Computed values

We ran r2SCAN on rhombohedral SrLi$_2$P$_2$O$_7$ (No. 155) and found that its V/N is 14 Å3/atom.
We ran r2SCAN on cubic Pt$_3$Sr$_2$O$_9$ (No. 197) and found that its Fermi-level DOS projected onto Sr 4d orbitals (per eV per Sr atom) is 0.051, its Fermi-level DOS projected onto Pt 5d orbitals (per eV per Pt atom) is 0.63 and its Fermi-level DOS projected onto O 2p orbitals (per eV per O atom) is 0.34.
When Pd2Si (Pnma) is calculated with r2SCAN, the elastic stiffness C11 is 227 GPa, the elastic stiffness C12 is 176 GPa, the elastic stiffness C13 is 143 GPa, the elastic stiffness C22 is 208 GPa, the elastic stiffness C23 is 157 GPa and the elastic stiffness C33 is 280 GPa.
When Bi2(SO4)3 (R-3) is calculated with r²SCAN shifted to the HSE06 gap, the E$_{onset}$ (direct absorption, α = 1/μm) is 5.98 eV, the theoretical absorption threshold measured from the band-gap energy is 0.00 eV, the E$_{onset}$ (direct absorption, α = 10/μm) is 6.00 eV, the coefficient of direct absorption for 589 nm light is 0.00 per μm and the ideal solar cell efficiency η (thickness L = 0.5 μm, direct absorption) is 0.0 %.
We ran r²SCAN+rVV10 on triclinic C$_{14}$H$_{18}$CuN$_4$O$_{14}$ (No. 2) and found that its bulk elastic modulus is 16 GPa.
When monoclinic Ir$_3$Rh$_3$Mg$_2$B$_4$ (No. 6) is calculated with r2SCAN, the mean imaginary part of the interband dielectric function from 800 to 2500 nm is 18.
We ran r²SCAN+U on tetragonal WCaLiF$_8$ (No. 82) and found that its V/N is 12 Å3/atom.
We ran r2SCAN on Sr4PdO6 (R-3c) and found that its Pd 4d electron count per atom (filled states) is 7.9, its Pd 4d-band center vs. VBM (occupied states) is -3.67 eV, its O 2p electron count per atom (filled states) is 5.2 and its O 2p-band center vs. VBM (occupied states) is -1.84 eV.
When HgVBr2 (P2/c) is calculated with HSE06, the maximum absolute local magnetic moment on V (atomic-sphere integration) is 2.56 μ_B.
We ran r2SCAN on monoclinic VAgOF$_4$ (No. 14) and found that its bulk elastic modulus is 27 GPa.
We ran r²SCAN+rVV10 on rhombohedral VHTe$_2$ (No. 160) and found that its distance between the nearest vanadium and hydrogen atoms is 1.99 angstrom, its distance between the nearest hydrogen and tellurium atoms is 2.71 angstrom and its distance between the nearest vanadium and tellurium atoms is 2.72 angstrom.
We ran r2SCAN on CsRbHgF6 (P3m1) and found that its magnitude of the Rb quadrupole coupling constant is 2.43 MHz and its highest ν$_{NQR}$(Rb) is 1.22 MHz.
We ran r²SCAN+U on triclinic Np$_3$CoTl$_2$O$_{12}$ (No. 2) and found that its total magnetic moment per atom is 0.3 μB/atom.
When orthorhombic IrCa$_2$Si$_3$ (No. 69) is calculated with r2SCAN, the distance between the nearest iridium and silicon atoms is 2.30 angstrom and the distance between the nearest calcium and silicon atoms is 3.15 angstrom.
When rhombohedral Pd$_2$Co$_3$AgSe$_8$ (No. 160) is calculated with r2SCAN, the absorption cross section per unit volume of a small sphere in water from 400 to 700 nm is 17 μm²/μm³ and the absorption cross section per unit volume of a small sphere in water from 700 to 1350 nm is 5.7 μm²/μm³.
When monoclinic CeLiKSe$_3$ (No. 11) is calculated with r²SCAN+rVV10 shifted to the HSE06 gap, the theoretical absorption threshold measured from the band-gap energy is 0.28 eV, the E$_{onset}$ (direct absorption, α = 10/μm) is 2.43 eV, the coefficient of direct absorption for 589 nm light is 0.77 per μm and the ideal solar cell efficiency η (thickness L = 0.5 μm, direct absorption) is 17.8 %.